Calculated properties

## O2 adsorbed on amorphous InGaZnO4 with 6.9 OH per nm², coverage 0.86 per nm², intact
r²SCAN+rVV10 results
remark: one small patch, and a learned potential made the glass; the surface is metastable, as it has a lower form
E_def,surf: 0.01 eV
adsorbate deformation energy: 0.00 eV
E_int between the deformed adsorbate and surface: -0.25 eV
E_ads,nl (nonlocal dispersion part of the adsorption energy): -0.16 eV
ΔZPE_ads: 0.02 eV
highest harmonic vibrational frequency of the adsorbate: 1594 cm^-1

## amorphous SiO2 with 4.1 OH/nm², reaction [C4H12NSi]* + Ru(dmbd)(CO)3 → [C4H12NSi]Ru(dmbd)(CO)2* + CO (Ru(dmbd)(CO)3 = tricarbonyl(2,3-dimethylbutadiene)ruthenium) at a full inhibitor layer of bis(dimethylamino)dimethylsilane (bound by SiMe2(NMe2)2 + H* → SiC4H12N* + C2H7N; 2.1 per nm²), less one molecule per cell,, supercell area 1.45 nm², p_gas = 10 Pa
transition-state theory on rev-vdW-DF2//r²SCAN+rVV10 results
remark: not checked against measurements; a higher saddle may lie on the way; an unconfirmed saddle; one patch of a glass that a learned potential made; the reference layer relaxed to a lower form; the slab has a lower form; with estimated vibrations
Arrhenius activation energy of the surface reaction starting from the adsorbed state at 250 °C: 1.88 eV
log10 of the forward rate constant from the adsorbed state (s⁻¹) at 250 °C: -7.1
base-10 logarithm of the reverse rate coefficient in s⁻¹ at 250 °C: 7.9
log10 γ (γ = reaction probability per collision) at 250 °C: -21.3